Calculated properties

When the gas-phase reaction Si(SiH3)Cl3 → Si(SiH3)Cl2 + Cl is calculated with r2SCAN-D4//PBE0-D3(BJ), the bond dissociation enthalpy at 298 K is 437.3 kJ/mol.
We ran DFT-r2SCAN on an O atom (bonded to 1 In, 1 Ga and 1 Zn; 2.98 Å from the defect) at an O vacancy (charge 0; the missing O was bonded to 1 In, 1 Ga and 2 Zn; nearest metals Ga at 1.8 Å, Zn at 1.9 Å, Zn at 2.4 Å, In at 2.5 Å and In at 3.4 Å) in In-Ga-Zn oxide (amorphous, 3:1:2 metal atomic ratio) (remark: not checked against measurements; a learned potential made the glass; with the core hole its sign may differ) and found that its initial-state contribution to the O 1s binding energy shift from the average over O atoms in the defect-free film is -0.37 eV and its O 1s binding energy shift in the initial-state approximation, relative to the same atom without the defect is -0.24 eV.
When diffusion of interstitial C in bcc Ta (path: the lowest for long-range travel) is calculated with DFT-r2SCAN, the migration barrier is 1.60 eV.
When the reaction MoOCl4(g) + 4 SiH3CH3(g) → MoSi2(s) + 2 SiCl2(g) + CO(g) + 15/2 H2(g) + 3 CH3(g) is calculated with CCSD(T) with measured sublimation enthalpies and rev-vdW-DF2's formation energy of the solid, the ΔHr at 298 K is 5.27 eV.